Computed values

With PET-OMat-S (machine-learned potential), we obtain for Cu2SiSe3 in Cm (Cm ordering) a mean atomic volume of 21.6 Å^3/atom.
With DFT-PBEsol, we obtain for La4PtNi2Pd in Pmm2 a mean atomic volume of 23.2 Å^3/atom.